Simulation summary

formula & system & theory & remark & result \\
\hline
biaxially strained H-covered Si(001)-(2×1), ε = +1.5% & reaction Si2H6(g) + H* → SiH3* + SiH4(g) (exchange with a surface group; the molecule's Si atom gives one of its own H atoms to the leaving group, and takes the surface's) at a surface Si atom, periodic surface cell, 2.44 nm² & transition-state theory on HSE06-D3(BJ)//r²SCAN+rVV10 & not checked against measurements & log10(k/s⁻¹) from the adsorbed state at 800 °C 3.8; log10(k/s⁻¹) from the adsorbed state at 1000 °C 5.2 \\
otherwise uncovered Si$_{0.5}$Ge$_{0.5}$(001)-2×1, commensurate with the silicon lattice at −2.0% strain & reaction SiH2CH3* → SiH2* + CH3* (decomposition of an adsorbed fragment; the group's CH3 moves to a surface Si atom that is three or more bonds from its site, and its Si atom bonds to a surface Ge atom that is two bonds from its site) at the two atoms of one dimer (Si-SiH2CH3 and Si-H), periodic surface cell, 2.36 nm² & transition-state theory on RPBE//r²SCAN+rVV10 & r2SCAN+rVV10 missed its lab check on barriers; a state with two lone dangling bonds may have a lower, spin-polarized form; one random arrangement of the alloy & log10 of the rate constant in s⁻¹ from the start of the path at 400 °C 1.7; log10 of the rate constant in s⁻¹ from the start of the path at 600 °C 4.1; log10 of the rate constant in s⁻¹ from the start of the path at 800 °C 5.6; log10 of the rate constant in s⁻¹ from the start of the path at 1000 °C 6.7 \\
amorphous SiO2 with 4.1 OH per nm² & etch step (*O)3SiCl + HCl(g) + H2O(g) → (*O)2SiCl2 + *OH + H2O(g) (HCl breaking the Si-O back bond, with H2O as the proton's relay), at the Si that starts bonded to O at 1.60, O at 1.62, O at 1.64 and Cl at 2.04 Å, whose 1.64 Å bond breaks, 1.45 nm² cell & transition-state theory on HSE06-D3(BJ)//r²SCAN+rVV10 with a ωB97M-V cluster correction & r2SCAN+rVV10 missed its lab check on barriers; one patch of a glass that a learned potential made; one site of one small amorphous model; the reference surface relaxed to a lower form; the surface is metastable, as it has a lower form & log10(k/s⁻¹) for barrier crossing from the adsorbed state at 25 °C -8.7; log10(k/s⁻¹) for barrier crossing from the adsorbed state at 250 °C -0.1; log10(k/s⁻¹) for barrier crossing from the adsorbed state at 600 °C 4.5 \\